According to r²SCAN, iridium in Fm$\bar{3}$m, cubic (uniaxial tension along [100] superimposed on a constant hydrostatic pressure of 4 GPa, other stress components relaxed, stress and strain relative to the hydrostatic state) (remark: past the first instability in r2SCAN) has a length of the most stretched Ir–Ir bond at 12.5% tensile strain of 2.847 Å, a length of the most stretched Ir–Ir bond at 15% tensile strain of 2.877 Å, a length of the most stretched Ir–Ir bond at 17.5% tensile strain of 2.907 Å, a length of the most stretched Ir–Ir bond at 20% tensile strain of 2.939 Å, a length of the most stretched Ir–Ir bond at 22.5% tensile strain of 2.971 Å and a length of the most stretched Ir–Ir bond at 25% tensile strain of 3.005 Å.